| formula | space group | case | method | remark | result |
|---|---|---|---|---|---|
| 1T-HfS2 | P-3m1 | Ga on Hf's site | r²SCAN+rVV10 | - | Bader charge of the Ga atom in charge state +1 1.34 e; Bader charge of the Ga atom in charge state -1 1.40 e |
| TiO₂ in the rutile structure with 4 Ta in place of Ti and 1 vacant Ti site for every 12 formula units | - | lowest arrangement found, stress-free, space group Pm, the ideal rutile cell's axes a ≤ b, single domain at 0 K and fixed strain | r²SCAN+rVV10 with PBEsol's Born charges and ε∞ | this method missed its lab check; the rutile cell can't hold a distortion that may lower it; functionals disagree on whether it's polar; undoped rutile TiO2 comes out much too soft | secant permittivity along c between ±1 MV/cm 149; induced polarisation along the c axis at 1 MV/cm 13.06 μC cm⁻²; energy storage density at 1 MV/cm along c 4.89 J/cm³ |
| aqueous half-reaction [MoO3F(OH)]²⁻ + H2O + H⁺ + e⁻ ⇌ [MoOF(OH)4]²⁻ | - | - | PBE0-D3(BJ)/SMD//B3LYP-D4 with no outer waters | the same calculation in ωB97M-V/SMD missed its lab check; the method's mean absolute error on like measurements is 0.38 V | standard reduction potential vs. SHE -0.40 V |
| inward migration of oxygen at the Al/Rh-terminated (110) surface of RhAl | - | O coverage 5.3 nm⁻² (4 per cell), least strongly bound atom, lowest-energy subsurface site at depth ≤ 2.15 Å → lowest-energy site at depth 2.15–4.3 Å, others stay on the surface | r²SCAN+rVV10 + harmonic transition-state theory on rescaled rev-vdW-DF2 geometries and vibrations | not checked against measurements | log₁₀[k(200 °C)/s⁻¹] -5.6; log₁₀[k(300 °C)/s⁻¹] -2.4; log₁₀[k(400 °C)/s⁻¹] -0.2 |
| gas-phase reaction Al(C2H5)2I → AlH(C2H5)I + C2H4 | - | - | RPBE//PBE0-D3(BJ) | the same calculation in ωB97M-V missed its lab check on main-group barriers | one-step enthalpy of activation, 298 K 122.4 kJ/mol |
| SiC | F4̄3m | under [100] uniaxial tensile stress | DFT-r2SCAN | - | lateral strain ε_lat normal to the plane containing the load axis and [010] at 1% longitudinal tensile strain -0.2 %; lateral strain ε_lat normal to the plane containing the load axis and [010] at 2.5% longitudinal tensile strain -0.6 %; lateral strain ε_lat normal to the plane containing the load axis and [010] at 5% longitudinal tensile strain -1.0 %; lateral strain ε_lat normal to the plane containing the load axis and [010] at 7.5% longitudinal tensile strain -1.4 %; lateral strain ε_lat normal to the plane containing the load axis and [010] at 10% longitudinal tensile strain -1.7 %; lateral strain ε_lat normal to the plane containing the load axis and [010] at 12.5% longitudinal tensile strain -2.0 % |
| amorphous indium zinc oxide with an atomic In:Zn ratio of 2:1 | - | metal with a share of the trapped electrons at interstitial H (charge -1; with two electrons trapped on metals) | LAK ΔSCF on r²SCAN geometries | not checked against measurements; a learned potential made the glass; without the cell's charged background, about 0.2 eV higher per unit of positive charge; most sites may ionize in a larger cell; some sites aren't minima in HSE06; most sites include a lasting rearrangement of the glass; most sites are probably less stable than at charge +1 | average In 3d binding energy shift for 13 sites occupied by In, with respect to the In average in the defect-free film -0.40 eV; ΔEB(In 3d) relative to the In average in the defect-free film (minimum of 13 In sites) -0.76 eV; XPS binding-energy shift of In 3d from the indium average in the defect-free film (highest value among 13 sites where the probed atom is In) -0.06 eV; In 3d ⟨ΔEb⟩ over the 3 sites with bonds to 3 O (zero at the mean In binding energy of the film without defects) -0.12 eV; In 3d ⟨ΔEb⟩ over the 6 sites with bonds to 4 O (zero at the mean In binding energy of the film without defects) -0.47 eV; In 3d ⟨ΔEb⟩ over the 4 sites with bonds to 5 O (zero at the mean In binding energy of the film without defects) -0.51 eV |
| gas-phase reaction Al(NEt2)3 + H2O → Al(NEt2)2(OH) + HNEt2 | - | - | transition-state theory on r²SCAN-D4//PBE0-D3(BJ) | not checked against measurements; the saddle lies below the separated products; the reactants first form a complex; the barrier from the reactants' complex may be much higher; at the collision or kT/h limit | log10 k_eff (s⁻¹) per molecule at 100 Pa co-reactant pressure and 300 °C 6.9 |
| bixbyite In₂O₃ | Ia3̄ | Se_O, minimum-energy configuration at every charge state | DFT-HSE06 | not checked against measurements | (+2/0) level relative to the valence band maximum 1.69 eV; shift per unit pressure of the (+2/0) defect level measured from the valence band edge, ET − EV -1 meV/GPa; d(EC − ET)/dp, +2/0 level 38 meV/GPa |
| InGaZnO₄ (amorphous, low density, 5.24 g/cm³) | - | O atom (bonded to 2 In and 2 Zn at 1.95 to 2.26 Å), non-defective cell, melt-quench realization 8 | r²SCAN with semicore states | such values missed their lab check; a learned potential made the glass | ¹⁷O quadrupolar coupling constant C_Q -1.50 MHz |
| amorphous indium gallium zinc oxide with an atomic ratio of In:Ga:Zn = 2:1:1 | - | O atom (bonded to 2 In, 1 Ga and 1 Zn at 1.84 to 2.34 Å), non-defective cell, melt-quench realization 1 | r²SCAN with semicore states | such values missed their lab check; a learned potential made the glass | ¹⁷O quadrupolar coupling constant C_Q 2.90 MHz |
| amorphous indium gallium zinc oxide with an atomic ratio of In:Ga:Zn = 1:2:1 | - | O vacancy (charge +1; the missing O was bonded to 1 In, 2 Ga and 1 Zn; nearest metals Ga at 1.8 Å, Zn at 2.3 Å, Ga at 2.4 Å, In at 2.5 Å and Ga at 3.6 Å) | DFT-HSE06 | not checked against measurements; a learned potential made the glass | excess energy over the mean of the next higher and next lower charge states (positive means never the ground state) 0.51 eV |
| bare Cu(111) | - | reaction HfCp2Cl2 → Hf(C5H5)2Cl* + Cl* (HfCp2Cl2 = dichlorobis(cyclopentadienyl)hafnium) at a full inhibitor layer of butanethiol (bound by BuSH → C4H9S* + ½ H2; 6.1 per nm²), less one molecule per cell,, 1.48 nm² cell, gas at 10 Pa | transition-state theory on r²SCAN+rVV10 | not checked against measurements; a surface atom is drawn up, over an unknown barrier; an unconfirmed saddle; its electronic state is in doubt; the inhibitors move aside, over an unknown barrier; with estimated vibrations | Arrhenius activation energy Ea with the adsorbed state as initial state, T = 250 °C 2.46 eV; log10 of the first-order pre-exponential factor for reaction of the adsorbed species in s⁻¹ at 250 °C 12.6; lg(k/s⁻¹) for the reaction starting from the adsorbed state, 250 °C -11.1; log10 of the site-normalized forward reaction rate in s⁻¹ at 250 °C, treating the reaction as irreversible -19.7 |
| quartz (SiO₂) | P3₂21 | vanadium-for-Si substitution, spin magnetic moments of 1 and 2 μB in charge states 0 and -1, respectively | HISS | such values missed their lab check | vertical emission energy for recombination of a conduction band electron with the defect in charge state 0 2.32 eV; vertical electron photoionization energy of the defect in charge state -1 5.14 eV; vertical luminescence energy for valence-band hole capture, initial defect charge -1 3.83 eV; vertical valence-band-to-defect transition energy, initial charge 0 6.65 eV |
| TiAl₃ | I4/mmm | Ti_Al, multiplicity 2, point symmetry D_4h, Strukturbericht D0_22 | RPBE + dilute-defect thermodynamics with r²SCAN vibrations | not checked against measurements | log₁₀ of the thermal-equilibrium defect concentration per lattice site at 400 °C at exact stoichiometry -8.9; log10 of the equilibrium defect concentration per lattice site at 400 °C with 0.2 at.% excess Al -15.2; log10 of the equilibrium defect concentration per lattice site at 400 °C with 0.2 at.% excess Ti -2.7 |
| Si(110) surface with all other sites capped by H | - | band of the Si-Cl stretch of Cl bonded to Si (mixed with the motion of the slab's own bonds; 2 modes per cell) at the reacting site after the step SiH2Cl2(g) → SiH2Cl* + Cl* (at two bonded surface atoms (bare Si and bare Si)), in-plane cell area of 1.3 nm² | rev-vdW-DF2 | the product may have lower forms | intensity-weighted ⟨ν̃_harm⟩ 516 1/cm |
| O interstitial in amorphous In-Zn-O (In:Zn = 1:1) | - | at a site where it rests at charge 0 as a peroxide ion, with O bonded to Zn at 2.04 Å, In at 2.19 Å, In at 2.21 Å, and O bonded to Zn at 2.16 Å, In at 2.23 Å | DD-PBE0 | a learned potential made the glass; not checked against measurements, and a related check on crystals missed; a single hole may be bound too weakly; one site in one model | U_eff -0.16 eV |
| gas-phase reaction Be(OMe)2 → BeH(OMe) + HCHO | - | - | PBE0-D3(BJ) | - | transition-state imaginary wavenumber (magnitude) 423 1/cm; C-H distance of the breaking bond at the TS 2.288 angstrom; Be-O distance of the breaking bond at the TS 1.746 angstrom; RTS(Be-H) for bond formation 1.391 angstrom |
| pseudomorphic iron on tungsten (100) | - | - | r²SCAN+rVV10 | this method missed its lab check on wetting; the slab's magnetism may be an artefact | film growth energy per atom for ML 1 with unstrained bulk metal as the reference (negative sign = wetting) -0.61 eV; energy per atom to add ML 2, referenced to strain-free bulk metal -0.08 eV; energy per atom to add ML 3, referenced to strain-free bulk metal 0.03 eV; surface energy change Δγ at 1 ML, with the film metal referenced to its bulk -0.98 J/m^2; adsorption energy per atom of the first monolayer, free-atom reference (positive = exothermic) 5.49 eV; energy per atom to bury the first monolayer beneath the top substrate layer 1.05 eV |
| gaseous ZnMe(GeH3) | - | - | PBE0-D3(BJ) | - | total dipole moment 1.15 D; HOMO energy, E_HOMO -7.03 eV; calculated ΔE_HOMO-LUMO 6.33 eV; zero-point correction 152.1 kJ/mol; absolute entropy at 298 K (standard state) 339 J/(mol K); strongest infrared absorption peak, harmonic wavenumber 2107 1/cm |
| amorphous In-Ga-Zn oxide (In:Ga:Zn = 2:2:1) | - | In atom (neighbours O at 2.09, 2.10 and 2.17 Å; H at 1.75 Å; nearest metal In at 3.42 Å; 1.75 Å from the defect) at interstitial H (charge -1; as H on metal; nearest metals In at 1.7 Å, In at 3.1 Å, In at 3.2 Å, Ga at 3.4 Å and Ga at 3.5 Å) | LAK ΔSCF on r²SCAN geometries | not checked against measurements; a learned potential made the glass; usually not the lowest form at this charge; includes a lasting rearrangement of the glass; without the cell's charged background, about 0.2 eV higher per unit of positive charge | In 3d BE shift vs. mean In BE of the defect-free film -0.08 eV |
| aqueous conversion of [Ni(HO2)(OH)(H2O)4] (octahedral, triplet, ligand bound by 1 O, protonated at O) to [Ni(HO2)(OH)(H2O)3] (square pyramidal, triplet, ligand bound by 1 O, protonated at O) | - | balanced by liquid water; ligand, in any protonation state: peroxide | ωB97M-V/SMD//B3LYP-D4 with no outer waters | not checked against measurements | ΔG°(25 °C) 16.4 kJ/mol |
| gas-phase dissociative ionization e⁻ + AlCl2(dmae) → AlCl2 + dmae⁺ (rearranged) + 2 e⁻ | - | dmae: 2-dimethylaminoethoxo | B2GP-PLYP-D3(BJ)//ωB97X-D3(BJ) | not checked against measurements | Eth (thermochemical, 0 K) 10.99 eV |
| wurtzite AlN | - | B_Al, charge +1, spin 1/2, about Cs symmetry, nucleus: N with 1 B at 1.53 Å and 3 Al at 1.95 to 1.99 Å, 3.18 Å from the atom with the most spin | DFT-HSE06 | - | a_iso(¹⁴N) 1.54 MHz; b(¹⁴N) in A∥ = a + 2b 1.15 MHz; ¹⁴N NQCC -1.25 MHz; asymmetry parameter of the electric-field-gradient (EFG) tensor 0.81; Voronoi spin population of the atom 0.019 electrons; spin-up minus spin-down s occupation in the atom's PAW sphere 0.001 electrons |
| gas-phase dissociative electron attachment e⁻ + SiF(OMe)3 → SiF(OMe)2⁻ + OCH3 | - | - | B2GP-PLYP-D3(BJ)//ωB97X-D3(BJ) | not checked against measurements | Eth (thermochemical, 0 K) 3.73 eV |
| 3-layer MoSe₂ with AbA CaC AbA stacking | - | stacking notation starts at the bottom, capitals mark anions | HSE06 on r²SCAN+rVV10 geometries | not checked against measurements | layer 2 character of the conduction-band minimum (bottom layer = 1) 55 %; layer 3 character of the conduction-band minimum (bottom layer = 1) 23 % |
| a free-standing (101) film of 5 cation layers cut from tetragonal (P42/nmc) ZrO2 | - | indexed on a 3.6 × 3.6 × 5.2 Å cell, with 4 × (O added as a peroxide) on each face per 45 Å² cell | r²SCAN+rVV10 | not checked against measurements | ⟨dM–O⟩ for μ_3-O at the lower-E_vac surface 2.10 angstrom; mean Bader partial charge of O with cation coordination number 3 at the lower-vacuum-level termination -1.29 e; ⟨dM–O⟩ for μ_4-O at the lower-E_vac surface 2.18 angstrom; mean Bader partial charge of O with cation coordination number 4 at the lower-vacuum-level termination -1.35 e; mean bond length of peroxide O bound to 2 cations (at the face with the lower vacuum level) 2.19 Å; mean Bader charge of peroxide O bound to 2 cations (at the face with the lower vacuum level) -0.65 e |
| amorphous indium zinc oxide with an atomic In:Zn ratio of 5:1 | - | Zn atom (bonded to 5 O at 1.98 to 2.35 Å), non-defective cell, melt-quench realization 1 | DFT-r2SCAN | such values missed their lab check; a learned potential made the glass | ⁶⁷Zn quadrupolar coupling constant C_Q -16.1 MHz; EFG tensor asymmetry 0.67 |
| Cl-substituted anatase TiO₂(101), with 5.2 O/nm² of the initially bare surface replaced by 2 Cl per O | - | reaction O(surface) + 2 HCl(g) → 2 Cl(surface) + H2O(g), surface area of 1.16 nm² per cell | RPBE//r²SCAN+rVV10 | not checked against measurements | average ΔE of reaction over the coverage range from zero to the present coverage 0.13 eV; mean reaction energy between 3.4 nm⁻² and this coverage 0.75 eV |
| gas-phase dissociation Hf(OMe)4(PH3)⁺ (rearranged) → Hf(OMe)4⁺ + PH3 | - | - | ωB97M-V//ωB97X-D3(BJ) | not checked against measurements | dissociation energy (T = 0 K) 1.57 eV |
| B2 ReTi | - | - | r²SCAN + SOC | not checked against measurements | SF, summed over both spins 45.9 Å⁻²; average Fermi velocity 7.41 ×10⁵ m/s; DOS at EF 0.647 states/(eV atom) |
| (332)[1-10] symmetric tilt grain boundary in θ-CuAl2 | - | - | LAK + Landauer transport | the same calculation in r2SCAN missed its lab check on pure metals' clean boundaries; may include another fault beside the boundary | areal resistance 0.479 fΩ m²; average electron reflection coefficient 31.0 %; areal Landauer conductance 0.6463 ×10¹⁵ S/m² |